Calculated properties

GGA-PBEsol predicts that the (001) surface of LaYGe3 (Cmcm) (6.0 Å film) has a surface energy per unit area of 1.0 J m⁻².

WC gives RuNi3Si4 (R3) a DOS near EF (about ±0.4 eV) of 0.304 states/eV per atom.

GGA-PBEsol gives the (10-11) face of Co5Ge3 (P63/mcm) (film thickness 9.3 Å) a work function of 4.7 eV.

HSE predicts that Au2CaBaAs2 (P-3m1) has a calculated E_gap (HOMO-LUMO) of 0.000 eV.

SevenNet-0 (machine-learned potential) predicts that the (11-20) surface of Au2GeSb (R-3m) (7.9 Å film) has a surface energy per unit area of 0.2 J m⁻².

r2SCAN+rVV10 gives the (110) face of In5NiPd4 (P4/mmm) (film thickness 4.5 Å) a DOS near EF (about ±0.2 eV) of 0.490 states/eV per atom.

GGA-PBEsol predicts that SnNiPtSc (F-43m) (remark: without LO-TO splitting) has a highest-frequency Γ mode without LO–TO splitting of 228 cm-1.

r²SCAN predicts that the (010) surface of Rb2Cu2ZrS4 (C2/m) (5.7 Å film) has an ionization energy of 3.1 eV.